compound & symmetry & system & theory & average Fermi velocity [×10⁵ m/s] \\
\hline
HfIr3B4 & P63/m & r2SCAN structure & HSE06 & 3.92 \\